DFT results

compound  symmetry  case  theory  remark  calculated band gap [eV]
Sr2HfZrO6  Amm2  -  PBEsol  -  3.61
GeAl2HfO6  P4/mmm  -  PBE  -  2.04
Cd2HgTe3  P3m1  -  r2SCAN  -  0.39
Ca2AlBiO6  Fm-3m  at 6 GPa  r2SCAN  doubtful  1.64